BiMgO3 (R3) / HSE06 / calculated direct band gap: 2.61 eV / calculated fundamental gap including spin–orbit effects: 1.96 eV
FeCr(PO4)2 (P2_1/m) / r2SCAN+U / net magnetic moment μ: 0.00 Bohr magnetons per atom
BaAgIn4 (Cmcm) / r2SCAN / formation enthalpy: -0.37 eV/atom
In2Ti2O7 (C2/m) / r2SCAN / crystal density: 4.82 g/cc / signed distance to the hull of all other phases (positive above): 33 meV per atom / E_coh: 5.70 eV/atom
Y3CoRh(1 0 1) surface (P2_1/m) / r2SCAN / E_surf: 1.04 J m⁻²
Na2MgSi2O6 (Fdd2) / r2SCAN / formation enthalpy: -2.78 eV/atom
Cr2Ru (Fd-3m), (331) surface / r2SCAN / WF: 3.87 eV
Cu24Ta7PSe32 (P-43m) / HSEsol / V/N: 22.9 Å3/atom